1. dangling-bond center P2O≡In• near the interface between Al$_{2}$O$_{3}$ and an In-terminated InP(001) substrate, 0.4 Å into the InP from interface 2, the lower cation-terminated (001) face of InP against Al2O3, total charge 0, reaction: In-H → H in one of that atom's back bonds: HISS + transition-state theory with a kT/h prefactor (remark: one path at one site in one model; the bonds that change differ from those named; not checked against measurements) decadic logarithm of the forward rate constant in 1/s, corrected for zero-point energy, at 125 °C -3.2, decadic logarithm of the forward rate constant in 1/s, corrected for zero-point energy, at 400 °C 3.6